{"compound": "aqueous Y-O scission with H3PO4 as the etching species (YF2(H2O)-OY(OH)2(H2O) cluster for Y2O3)", "system": "3 further explicit waters, etchant at 1 mol/L, an alternative to the lowest path found, a path on which the metal first binds the new group", "method": "r2SCAN-D4/SMD//B3LYP-D4", "remark": "this method missed its lab check; the metal has fewer neighbors than in many solids, so may react far more easily than its film; the metal may hold too few waters; ωB97M-V's barriers on metals are below measured ones; forms with a further bridge, which can be much lower, were left out", "Gibbs free energy barrier at 25 °C (largest rise from the reactants or any preceding minimum) [kJ mol⁻¹]": 37.6}
{"compound": "gas-phase reaction HfCpCl3 + Si(OH)(NH2)3 → Hf(OSi(NH2)3)CpCl2 + HCl", "system": "second reactant: a molecular model of a silanol on nitride; surface modeled: silicon nitride", "method": "PW6B95-D3(BJ)//ωB97X-D3(BJ)", "remark": "not checked against measurements; the new group bends back onto the metal, which a surface may not allow", "enthalpy of reaction at 298 K [kJ mol⁻¹]": -21.5}
{"compound": "reaction Ru(cymene)(chd)* → Ru(cymene)* + chd* on Ru(10-11)", "system": "chd: 1,3-cyclohexadiene, cymene: p-cymene", "method": "optB88-vdW//rev-vdW-DF2", "remark": "the same calculation in rev-vdW-DF2 missed its lab check; the path may rise further; only an estimate, as no saddle converged", "forward barrier E_a,fwd, referenced to the adsorbed reactant [eV]": 1.25, "apparent activation barrier, referenced to the gas-phase reactant [eV]": -0.69}
{"compound": "a-Al2O3 with OH (reconstructed) + 3.6 HF nm⁻²", "system": "recoil ejection of AlF from the surface, kick along the outward normal to the group AlF as a whole with ligands that it shared with its neighbours, which has 5 Al-O and 1 F-Al bonds to the surface and whose Al lies 3.63 Å below the highest atom, 1.11 nm² cell at 0 K", "method": "r2SCAN", "remark": "a learned potential made the glass", "mean Bader charge on the bonded O neighbors before the kick [e]": -1.63}
{"compound": "reaction of adsorbed Ti(CH3)Cl3 with adsorbed SiI3 to adsorbed Ti(CH3)Cl2 and adsorbed SiClI3 on Si-terminated C49-TiSi2(021) (axes a < c < b)", "method": "harmonic transition-state theory on rev-vdW-DF2", "remark": "this method missed its lab check on barriers; an adsorbed state has a lower form, perhaps behind a barrier; the surface itself rearranges; an adsorbate has partly split; DFT didn't follow the whole path", "log₁₀(k_1/s⁻¹), forward step, per site with θ = 1 for each adsorbed reactant, T = 200 °C": 5.1, "log₁₀(k_1/s⁻¹), forward step, per site with θ = 1 for each adsorbed reactant, T = 300 °C": 6.3, "log₁₀(k_1/s⁻¹), forward step, per site with θ = 1 for each adsorbed reactant, T = 400 °C": 7.2}
{"compound": "cristobalite-like GeSe2", "space_group": "I-42d, no. 122", "system": "Pt replacing Ge, in the growth that favours it most, with chemical potentials relative to the elements of -1.09 eV for Pt and -0.67 eV for Ge", "method": "r2SCAN+rVV10 with HSE06 band edges", "remark": "not checked against measurements", "charge-state +2 formation energy (E_F at the VB maximum) [eV]": 1.98, "charge-state -1 formation energy (E_F at the VB maximum) [eV]": 3.35, "charge-state -2 formation energy (E_F at the VB maximum) [eV]": 5.08, "charge-state -3 formation energy (E_F at the VB maximum) [eV]": 7.16, "defect formation energy with E_F halfway between the VBM and CBM [eV]": 2.16}
{"compound": "fcc Cu Σ5(310)[001] symmetric tilt grain boundary with substitutional Ni", "system": "one Ni atom per 0.20 nm² of boundary, pulled along its normal at 0 K with the lateral lattice held, 40-site bicrystal 3.6 Å across at its narrowest with boundaries 12 Å apart, strain counted from the clean bicrystal's length, tension positive", "method": "RPBE", "remark": "the boundary hardly binds this guest, so it's unlikely to reach this coverage", "axial stress at an applied strain of 0% [GPa]": 1.1, "axial stress at an applied strain of 3% [GPa]": 5.1, "axial stress at an applied strain of 6% [GPa]": 8.0, "axial stress at an applied strain of 9% [GPa]": 10.2, "axial stress at an applied strain of 12% [GPa]": 11.9, "axial stress at an applied strain of 13.5% [GPa]": 12.6}
{"compound": "amorphous In-Ga-Zn-O (In:Ga:Zn = 2:3:1)", "system": "O atom (neighbours Ga at 1.83 Å (which has 5 O), Ga at 1.96 Å (5 O), In at 2.26 Å (5 O)), defect-free, quenched sample 1, rearranged to a lower form, 1 eV broadening, energy scale calibrated to ZnO's measured peak", "method": "LAK with a full core hole on r2SCAN geometries", "remark": "such values missed their lab check; a learned potential made the glass", "onset energy of the oxygen K-edge NEXAFS spectrum at the 0.25 Mb level [eV]": 531.67, "O K-edge absorption centroid position in the 528–548 eV window [eV]": 538.37, "position of the 1st of 2 absorption peaks at the O K edge [eV]": 534.1, "O K-edge XAS peak position (peak 2 of 2) [eV]": 538.8}